Compound & Space group & System & Method & Remark & E_bind for Fermi level at the host's own trapped hole's level (isolated defects minus complex) [eV] \\
\hline
monoclinic ZrO2 & P21/c, No. 14 & calcium–gallium defect pair (Ca_Zr–Ga_Zr) & HSE & the host may rearrange around Ca_Zr–Ga_Zr(+1); a lower state of Ca_Zr–Ga_Zr(+1) may be missing; the host may rearrange around Ca_Zr(0); the host may rearrange around Ga_Zr(+2) & 1.12 \\